MnAu₁₄Ge (Amm2), Auᵢ× center, 32-atom cell, from the pure elements; vdW-DF-C09 (remark: doubtful: it includes the strain energy of another functional's geometry); energy of formation 2.2 eV
LuCuIn (P31m); r2SCAN-L; electronic DOS in a window of about ±0.4 eV centered on the Fermi energy 0.395 states/eV per atom
TiTaC (P3m1); WC; calculated energy band gap 0.0 eV
Nb₄VN₅ (P6̄m2), Hᵢ× center, 40-atom cell; vdW-DF2; electronic DOS in a window of about ±0.4 eV centered on the Fermi energy 0.168 states/eV per atom
YZnFeO₆ (P312); r2SCAN-L (remark: doubtful); magnetic moment per atom 0.3 Bohr magnetons per atom
Ge₂As₂Te₅ (P3̄m1), Ir_Ge center, 1 in 8; DFT-HSE06; calculated widest band gap in the vicinity of the Fermi level 0.393 eV
CoFe (Pm-3m), Rh substituting for Fe, 1 in 16; DFT-r2SCAN; electronic DOS in a window of about ±0.4 eV centered on the Fermi energy 0.458 states/eV per atom; spin polarization P close to the Fermi level -44.87 %; total magnetization of the cell 73.61 μB; largest on-site spin moment 2.999 μB
SrMgZn₂Ge₂ (P3̄m1); DFT-PBEsol; electronic DOS in a window of about ±0.2 eV centered on the Fermi energy 0.211 states/eV per atom; isotropic shear modulus μ (Hill approximation) 28.76 GPa; aggregate Young's modulus Y (VRH) 73.62 GPa; elastic constant C11 123.0 GPa; elastic constant C12 44.50 GPa; elastic constant C13 36.21 GPa